1. ZnSiO3 (zinc metasilicate) (space group C2/m, monoclinic), neutral O vacancy (V_O) (next to 3 Si and 1 Zn), 30-atom supercell: PBEsol mean outward shift of the defect site's first shell of neighbours -0.112 Å, largest shift of a host atom 0.603 Å